Calculated properties

At the LAK on r2SCAN geometries level, an O atom (bonded to 1 In, 1 Ga and 1 Zn; 3.82 Å from the defect) at interstitial H (charge -1; as a hydroxyl; nearest metals Ga at 2.3 Å, Zn at 2.6 Å, Ga at 2.7 Å, Ga at 3.0 Å and In at 3.6 Å) in low-density non-crystalline InGaZnO₄ (mass density 5.24 g/cm³) (remark: such values missed their lab check; a learned potential made the glass; metals trap two of the electrons, and in HSE06 such forms are almost never as stable as charge +1; the sign means little, as η is near 1) shows a ¹⁷O quadrupolar coupling constant C_Q of -3.96 MHz.